formula, space group, theory, enthalpy of formation [eV/atom]
Ga2 Se5 Sr2, No. 61, r2SCAN+rVV10, -1.48
N1 Sc1 V1, No. 129, r2SCAN meta-GGA, -1.36